DFT results

## host Ga-O bond close to the interface of an amorphous HfO2 film on amorphous InGa3Zn2O8, 2.2 Å into the amorphous InGa3Zn2O8 from interface 1, total charge 0, reaction: Ga-O + H2 → Ga-H + H-O
r2SCAN+rVV10 results
remark: one path at one site in one model; the bonds that change differ from those named; not checked against measurements
formation energy of the initial state from the neutral site and gas-phase H2: 0.23 eV
transition-state energy relative to the isolated neutral site and gas-phase H2: 1.61 eV
FS energy referenced to the separated reactants, neutral site and gas-phase H2: 0.22 eV

## reduced-density amorphous InGaZnO4 (ρ = 4.75 g cm⁻³), H atom (neighbours Ga at 1.59 Å (which has 3 O), Ga at 2.18 Å (4 O), In at 2.37 Å (5 O); nearest O at 2.50 and 2.73 Å) at an O vacancy holding one H (charge -1; as H on metal; the missing O was bonded to 1 In, 2 Ga and 1 Zn; nearest metals Ga at 1.9 Å, Ga at 2.2 Å, In at 2.3 Å, Ga at 2.9 Å and Zn at 3.0 Å)
LAK on r2SCAN geometries results
remark: such values missed their lab check, which had only other elements; a learned potential made the glass; metals trap two of the electrons, and in HSE06 such forms are almost never as stable as charge +1
²H C_Q: 0.079 MHz
quadrupolar asymmetry: 0.23

## O-precovered Ru(0001) (0.25 ML, hcp sites, 2×2), O atom (bonded to 3 Ru of the surface; one of 2 alike) of reacted O2 (split into 2 × O (on Ru)), coverage 0.99 per nm²
RPBE ΔSCF on r2SCAN+rVV10 geometries results
remark: other products may be lower
E_B(O 1s) (E_F = 0, calibrated to one experimental line): 530.02 eV

## Ta2N (space group P-31m, #162), vacancy-mediated migration of Au, on Ta's site, paired with a vacancy of Ta
PBEsol on r2SCAN geometries results
remark: not checked against measurements
solute–vacancy binding energy (positive = attractive): 0.71 eV

## gas-phase electron-impact dissociative ionization AlH2(CF3) + e⁻ → CF3⁺ + AlH2 + 2e⁻
r2SCAN-D4//ωB97X-D3(BJ) results
remark: not checked against measurements
0 K thermochemical threshold energy: 12.21 eV

## wurtzite Al0.75Sc0.25N with silicon substituted on 6.25% of cation sites and a compensating cation-vacancy concentration of 2.08% of cation sites, stress-free, one quasi-random Al32Sc12Si3N48 cell
DFT (LDA) results
remark: the same calculation in r2SCAN+rVV10 missed its lab check
square of the thickness-mode electromechanical coupling factor k_t: 19.4 %

## m-HfO2, Fe in an interstitial position, charge +2, spin 2, about Ci symmetry, nucleus: Hf with 7 O at 2.04 to 2.22 Å, 2.99 Å from the atom with the most spin, mean of 2 alike
DD-PBE0 on HSE06 geometries results
remark: hardly checked against measurements for such a metal; the isotropic part lacks core polarization
isotropic hyperfine coupling constant of ¹⁷⁷Hf: 0.90 MHz
¹⁷⁷Hf anisotropic hyperfine parameter b (A∥ = a + 2b): 0.08 MHz

## CuAl2 (space group I4/mcm, #140), Ta at the Cu position
LAK + defect scattering theory results
remark: not checked against measurements
Tr(Δρ_0)/(3c) (c → 0): 19.0 μΩ cm per at.%

## MoO2 adsorbed on Mo(110) already carrying 10.7 O adatoms per square nanometre, 1.12 nm² cell
RPBE//rev-vdW-DF2 results
remark: the same calculation in rev-vdW-DF2 missed its lab check on clean surfaces; the layer rearranges into a higher form than its reference, and a lower one may exist; an adsorbed state may be short-lived; the layer has a lower arrangement that the search missed
change in adsorption energy relative to the clean surface (positive = weaker binding): 1.91 eV

## gaseous GeH3(NHtBu), name: (tert-butylamino)germane
ωB97X-D3(BJ) results
distance from the Ge centre to the nearest ligand H atom: 1.537 angstrom
largest Ge–H separation between centre and ligand: 1.547 angstrom
r(Ge-N): 1.837 angstrom
smallest H–Ge–H bond angle: 108 deg
maximum H–Ge–H valence angle: 110 deg
narrowest H–Ge–N angle: 105 deg

## SiO2 on pseudomorphic Si0.75Ge0.25(110) with the in-plane lattice constant of Si, Si dangling bond (backed by three Si, a centre of the Pb family) near the interface, 0.9 Å into the Si0.75Ge0.25 from interface 1, total charge 0, reaction: Si• + H2O → Si-OH + H
HISS + transition-state theory with a kT/h prefactor results
remark: one path at one site in one model; the bonds that change differ from those named; the released atom ends up bonded, not free; not checked against measurements
log10 of the backward rate constant in s⁻¹, including ZPE correction, at 125 °C: 2.2
log10 of the backward rate constant in s⁻¹, including ZPE correction, at 400 °C: 6.8

## the reaction CCHCHO* + O* → CCHCO* + OH* on Cu(111)
rev-vdW-DF2 results
d(C–H) at the transition state for the bond being cleaved: 1.51 angstrom
r(H···O) of the newly forming bond in the transition structure: 1.12 angstrom
absolute value of the transition-state imaginary frequency, frozen slab: 607 cm^-1
Bader charge on the adsorbate in the transition state (net): -1.20 e
ΔE_ZPE‡ for the forward reaction: -0.21 eV

## amorphous SiO2 with 4.1 OH per nm², carrying the product of Mo(CO)6 → Mo(CO)5* + CO, reaction Mo(CO)5* + H2 → Mo(CO)5(H2) (which leaves the surface), 1.45 nm² cell
r2SCAN+rVV10 results
remark: not checked against measurements; one patch of a glass that a learned potential made; the slab has a lower form
surface reaction barrier starting from the adsorbed state: 0.42 eV
saddle-point energy relative to the isolated reactants: 0.35 eV
ΔE, separated reactants → adsorbed products: 0.01 eV
overall energy change of reaction from isolated reactants to isolated products: 0.83 eV
product desorption energy: 0.82 eV

## P_Si in Mo3Si(110) (Si termination, depth 3.2 Å)
rev-vdW-DF2 results
remark: this method missed its lab check on pure metals
substitution energy of P for Si (P referenced to gas-phase PH3 minus 3/2 H2, Si to solid Si): 0.19 eV

## Ta (space group Im-3m), in biaxial tension in (111), equal strains in the plane, free along its normal
DFT (r2SCAN) results
strain along the plane normal under 0.8% biaxial strain: -0.8 %
strain along the plane normal under 2% biaxial strain: -2.1 %
strain along the plane normal under 4% biaxial strain: -4.5 %
strain along the plane normal under 6% biaxial strain: -6.2 %

## amorphous indium gallium zinc oxide with an atomic ratio of In:Ga:Zn = 1:2:1, O atom (of a hydroxyl; neighbours Ga at 2.05 Å (which has 4 O), Zn at 2.07 Å (4 O), In at 2.28 Å (5 O); H at 0.970 Å; 0.97 Å from the defect) at interstitial H (charge -1; as a hydroxyl; nearest metals Ga at 2.3 Å, Zn at 2.3 Å, In at 2.6 Å, Ga at 2.8 Å and Ga at 3.0 Å)
DFT (r2SCAN) results
remark: such values missed their lab check; a learned potential made the glass; it may ionize in a larger cell; metals trap two of the electrons, and in HSE06 such forms are almost never as stable as charge +1
oxygen-17 quadrupolar coupling C_Q: -5.92 MHz
quadrupolar asymmetry: 0.28

## bare TiN(100), reaction WF6 → WF6* (between the inhibitors) at a full inhibitor layer of aniline (bound by aniline → C6H6N* + ½ H2; 4.5 per nm²), less one molecule per cell,, 1.78 nm² cell, gas at 10 Pa
transition-state theory on optB88-vdW//r2SCAN+rVV10 results
remark: not checked against measurements; from a constrained structure, not a true saddle; the adsorbed precursor is ionized, so this holds only at about one per cell; the top may be a constrained point on the way into the layer; with estimated vibrations
log10 of the rate constant from the adsorbed state in s⁻¹ at 400 °C: 10.1

## gas-phase ion-pair formation e⁻ + AsH2Me → AsHMe⁺ + H⁻ + e⁻
B2GP-PLYP-D3(BJ)//ωB97X-D3(BJ) results
remark: not checked against measurements
0 K thermochemical threshold energy: 10.97 eV

## amorphous indium gallium zinc oxide with an atomic ratio of In:Ga:Zn = 2:2:1, In atom (bonded to 6 O at 2.05 to 2.47 Å), defect-free, quenched sample 8
r2SCAN with semicore states results
remark: such values missed their lab check, which had only other elements; a learned potential made the glass; the sign means little, as η is near 1
¹¹⁵In NMR quadrupolar coupling parameter C_Q: 221 MHz

## (111)-oriented bixbyite-phase Y2O3 with HF adsorbed on its previously bare surface at an areal density of 9.3 nm⁻², removal of one surface atom as YF3(g), 1.94 nm² cell
HSE06//r2SCAN+rVV10 results
remark: not checked against measurements; a rebuilt layer, which a real surface needn't reach; an upper bound
lowest removal energy found among the sites, with any ligands supplied by the surface: 4.10 eV

## In-Zn-O in the amorphous phase (In:Zn at. ratio 1:1), O atom (of a hydroxyl; neighbours In at 2.09 Å (which has 5 O), Zn at 2.21 Å (5 O), In at 2.24 Å (6 O); H at 1.005 Å; 1.0 Å from the defect) at interstitial H (charge +1; as a hydroxyl; nearest metals In at 2.5 Å, In at 2.7 Å, In at 2.7 Å, Zn at 2.8 Å and Zn at 2.9 Å)
r2SCAN with half a core hole results
remark: such values missed their lab check; a learned potential made the glass; includes a lasting rearrangement of the glass
shift in the O K-edge absorption threshold with respect to the same atom without the defect: 2.09 eV
defect-induced shift of the same atom's O K-edge absorption centroid: 1.49 eV

## Be/O co-substituted zinc-blende Al0.75Sc0.25N with cation-site Be and anion-site O fractions of 4.17% and 4.17% respectively, stress-free, one quasi-random Al34Sc12Be2N46O2 cell
DFT (LDA) results
remark: not checked against measurements
a: 4.444 angstrom

## gaseous AlH3(OH2), name: aquatrihydridoaluminium
ωB97M-V//ωB97X-D3(BJ) results
ΔE for cation relaxation from the neutral equilibrium structure: -1.13 eV

## NHNH/W(110)
rev-vdW-DF2 results
remark: this method missed its lab check on binding energies
adsorption free energy in the harmonic approximation at 200 °C and 10 Pa: -2.56 eV
adsorption free energy in the harmonic approximation at 300 °C and 10 Pa: -2.29 eV
adsorption free energy in the harmonic approximation at 400 °C and 10 Pa: -2.03 eV